Computed values

At the HSE level, ZnAs2O4 [P42/mbc] shows a net magnetic moment μ of 0.00 μ_B/atom.

At the r2SCAN+rVV10 level, Tl2SnAs2O6 [P-3m1] shows a net magnetic moment μ of 0.00 μ_B/atom.

At the r²SCAN level, Ba2Pt2In [C2/c] shows a net magnetic moment μ of 0.00 μ_B/atom.

At the r²SCAN level, CsAu5 [P6/mmm] shows a net magnetic moment μ of 0.00 μ_B/atom.

At the r²SCAN level, ThMgPN [P4/nmm] shows a net magnetic moment μ of 0.00 μ_B/atom.

According to r²SCAN, Rh2InAs [P21/c] has a net magnetic moment μ of 0.00 μ_B/atom.

According to r²SCAN, IrPd2Al2Pb [P4/nmm] has a net magnetic moment μ of 0.00 μ_B/atom.

According to r²SCAN, Co7Ni [Fm-3m] has a net magnetic moment μ of 1.71 μ_B/atom.

According to r2SCAN+U+rVV10, vanadia (V2O5) [P4/nmm] has a net magnetic moment μ of 0.00 μ_B/atom.

At the B3LYP level, BiCu16Zn7AlGe7S32 [Cm] shows a net magnetic moment μ of 0.00 μ_B/atom.

At the GGA-PBEsol level, Ti18Al5Sn7N9 [Cm] shows a net magnetic moment μ of 0.00 μ_B/atom.

At the r²SCAN level, LaAcO3 [P3m1] shows a net magnetic moment μ of 0.00 μ_B/atom.